DFT results

wurtzite GaAs, [0001] axis strained uniaxially by +2.4% by GFN1-xTB (tight binding) → E_strain 4.473 meV/atom, tension-positive uniaxial stress 2.434 GPa
Ba2ZrTiO6 (P4/mmm), ε_biax = -2.4% in the (001) plane by HSE06 (remark: doubtful: it includes the strain energy of another functional's geometry) → E_strain 24.96 meV/atom
Pb8S2Se3Te3 (Pmm2), uniaxial [001] strain of +2%, laterally clamped by SevenNet-l3i5 (machine-learned potential) → E_strain 1.981 meV/atom, tension-positive uniaxial stress 0.936 GPa
Cu3Au-type Pd3Sn, [111] axis strained uniaxially by +0.5% by rev-vdW-DF2 → E_strain 0.241 meV/atom, tension-positive uniaxial stress 0.982 GPa
Nb2CN (P4/nmm), [001] axis strained uniaxially by -2.4% by r2SCAN (remark: doubtful) → E_strain 13.56 meV/atom
WMoSeTe3 (P3m1), shear strain of +0.75% between the [11-20] and [1-100] directions by rev-vdW-DF2 → E_strain 0.230 meV/atom, shearing stress (τ) 0.417 GPa
C, 2D form, uniaxial strain of +1% in the sheet plane, transverse to the shortest primitive vector by PBEsol → E_strain 2.719 meV/atom, uniaxial stress as force per unit width (positive for tension) 3.369 N/m
HfCo6Ge4Si2 (P-6m2), ε_biax = +2% in the (11-20) plane by MACE-MPA-0 (machine-learned potential) → E_strain 11.75 meV/atom, average of the two in-plane principal stresses (tension taken as positive) 6.999 GPa
SrPbF4 (R-3m), +2% biaxial strain in the (0001) plane, other dimensions held by PBE → E_strain 4.872 meV/atom, average of the two in-plane principal stresses (tension taken as positive) 2.655 GPa
rhombohedral BaTiO3, uniaxial [0001] strain of +2%, laterally clamped by PBE → E_strain 2.798 meV/atom, tension-positive uniaxial stress 3.513 GPa
GeSi3O8 (C2/m), ε_biax = +1% in the (100) plane by PET-MAD-S 1.6 (machine-learned potential) → E_strain 2.936 meV/atom, average of the two in-plane principal stresses (tension taken as positive) 5.635 GPa
InGa5P6 (Cm), ε_biax = +3% in the (001) plane by PBE → E_strain 14.99 meV/atom, average of the two in-plane principal stresses (tension taken as positive) 3.548 GPa
SnGeSe2 (R-3m), ε_biax = +1% in the (0001) plane by PBEsol+SOC → E_strain 1.348 meV/atom, average of the two in-plane principal stresses (tension taken as positive) 0.897 GPa
Ga3AlO6 (Cm), [010] axis strained uniaxially by +1% by PET-OMat-S+D3(BJ) (machine-learned potential) → E_strain 0.896 meV/atom, tension-positive uniaxial stress 2.764 GPa
Cd3HgTe4 (Pm), [010] axis strained uniaxially by -1.5% by optB88-vdW → E_strain 0.818 meV/atom, tension-positive uniaxial stress -0.473 GPa
rock-salt TiN (Fm-3m), -1.5% biaxial strain in the (001) plane by GFN1-xTB (tight binding) → E_strain 4.784 meV/atom, average of the two in-plane principal stresses (tension taken as positive) -6.258 GPa
cristobalite-like GeSe2 (I-42d), uniaxial [100] strain of -2.4%, laterally clamped by LDA (remark: doubtful: it includes the strain energy of another functional's geometry) → E_strain -3.443 meV/atom
WMoO6 (Fm-3m), +2.4% biaxial strain in the (001) plane, other dimensions held by PBEsol → E_strain 24.92 meV/atom, average of the two in-plane principal stresses (tension taken as positive) 12.70 GPa
Ti4Co5Pt (P4/mmm), ε_biax = +1% in the (001) plane by SevenNet-l3i5 (machine-learned potential) → E_strain 1.372 meV/atom, average of the two in-plane principal stresses (tension taken as positive) 1.700 GPa
rutile VO2 (P4_2/mnm), ε_biax = -1% in the (001) plane by MACE-MPA-0 (machine-learned potential) (remark: doubtful: it relaxed to a cell whose proportions differ from the given one's by over 8%) → E_strain 1.833 meV/atom, average of the two in-plane principal stresses (tension taken as positive) -2.909 GPa
Si2CGe (P-4m2), [110] axis strained uniaxially by -1% by PBE → E_strain 0.846 meV/atom, tension-positive uniaxial stress -1.626 GPa
BaSrTi2O6 (R3m), ε_biax = -1.6% in the (0001) plane by rigid-ion Morse (force field) (remark: doubtful) → E_strain 7.855 meV/atom, average of the two in-plane principal stresses (tension taken as positive) -6.492 GPa
Li5SbO5 (C2/m), [001] axis strained uniaxially by +1.5% by PBE → E_strain 1.226 meV/atom, tension-positive uniaxial stress 2.425 GPa
RhPd (R-3m), +2.25% biaxial strain in the (0001) plane by PET-MAD-S 1.6 (machine-learned potential) → E_strain 17.40 meV/atom, average of the two in-plane principal stresses (tension taken as positive) 8.235 GPa
CdZnTe2 (P-4m2), ε_biax = +1.2% in the (110) plane by PET-OMat-S (machine-learned potential) → E_strain 1.379 meV/atom, average of the two in-plane principal stresses (tension taken as positive) 0.558 GPa
In2AlGaO6 (Cm), (001) biaxial strain, ε_∥ = +1.6%, ε_⊥ = 0 by PET-OMAD-S (machine-learned potential) → E_strain 4.003 meV/atom, average of the two in-plane principal stresses (tension taken as positive) 3.405 GPa
AlInO3 (R3c), ε_biax = +1.6% in the (0001) plane by PBEsol → E_strain 7.000 meV/atom, average of the two in-plane principal stresses (tension taken as positive) 7.029 GPa
Cd3Hg2S2Te3 (Cm), -1.5% biaxial strain in the (001) plane by Stillinger-Weber (force field) → E_strain 2.980 meV/atom, average of the two in-plane principal stresses (tension taken as positive) -1.064 GPa
MgCdS2 (R3m), +3% biaxial strain in the (10-10) plane by PBEsol → E_strain 10.10 meV/atom, average of the two in-plane principal stresses (tension taken as positive) 2.363 GPa
MAX-phase Ti2CGe, uniaxial [0001] strain of +3%, laterally clamped by r2SCAN → E_strain 10.90 meV/atom, tension-positive uniaxial stress 8.599 GPa
TaMo (Pm-3m), +5.4% shear strain between [001] and [110] by PBEsol (remark: doubtful) → E_strain 8.140 meV/atom
Cu2Ni3Sn2 (Cm), ε_biax = +1.2% in the (100) plane by PET-OMAD-S (machine-learned potential) → E_strain 0.462 meV/atom, average of the two in-plane principal stresses (tension taken as positive) 0.379 GPa